| Crystal | Space group | System | Functional | Remark | Result |
|---|---|---|---|---|---|
| BaCl₂N₄Sr₃ | P1 | - | HSE | doubtful: a missing or small moment may come from starting with too little spin, or none | density of states within about 0.4 eV of the Fermi level 0.149 states/eV per atom |
| magnesium aluminum boride MgAlB₄ | P6/mmm | periodic 2/2 multilayer | HSE | - | density of states within about 0.4 eV of the Fermi level 0.097 states/eV per atom |
| tantalum vanadium nitride Ta₂VN₃ | P6̄2c | - | GGA-PBEsol | - | density of states within about 0.4 eV of the Fermi level 0.288 states/eV per atom; shear modulus (Hill average) 183.2 GPa; Young's modulus (Hill average) 460.1 GPa; elastic constant C11 532.9 GPa; elastic constant C12 230.9 GPa; elastic constant C13 155.4 GPa |
| Ti6Rh2MnCo3 | I4mm | - | GGA-PBEsol | - | density of states within about 0.4 eV of the Fermi level 0.980 states/eV per atom; spin polarisation near the Fermi level 8.30 %; shear modulus (Hill average) 60.70 GPa; Young's modulus (Hill average) 164.7 GPa; highest zone-centre vibration of the computed cell 303.7 cm⁻¹; largest spin moment on one atom 0.844 μB |
| zirconium tin selenide ZrSnSe₄ | P1̄ | - | rVV10 | - | density of states within about 0.4 eV of the Fermi level 0.383 states/eV per atom |
| Ag2ZnIn | Fmmm | - | HSE | - | density of states within about 0.4 eV of the Fermi level 0.244 states/eV per atom |
| VPd₃ intermetallic | Pm3̄m | - | rev-vdW-DF2 | - | density of states within about 0.4 eV of the Fermi level 1.059 states/eV per atom; spin polarisation near the Fermi level 74.09 %; largest spin moment on one atom 1.301 μB |
| Mg₂LaZn₂ intermetallic | Fmmm | - | vdW-DF3-opt2 | - | density of states within about 0.4 eV of the Fermi level 0.789 states/eV per atom |
| Lu₁₀CuAu intermetallic | I4/mmm | uniaxial ε_[001] = +2.4%, ε_⊥ = 0 | r²SCAN | - | density of states within about 0.4 eV of the Fermi level 1.199 states/eV per atom; energy relative to the unstrained cell 4.324 meV/atom; uniaxial stress, positive in tension 2.018 GPa |
| strontium scandium oxide Sr₃Sc₂O₇ | I4/mmm | lattice fixed to that of Ba₃Sc₂O₇ | r²SCAN | - | density of states within about 0.4 eV of the Fermi level 0.977 states/eV per atom |
| Sc3In3SnGe2Al3 | P-1 | - | r²SCAN | - | density of states within about 0.4 eV of the Fermi level 0.388 states/eV per atom; highest zone-centre vibration of the computed cell 265.0 cm⁻¹; energy of mixing from ScInSnAl and ScInGeAl in the Pmmm structure 5.947 meV/atom |
| MgCd3Ge8 | R-3m | - | HSE | - | density of states within about 0.4 eV of the Fermi level 0.229 states/eV per atom; highest zone-centre vibration of the computed cell 263.4 cm⁻¹; energy of mixing from MgGe2 and CdGe2 in the R-3m structure 8.909 meV/atom |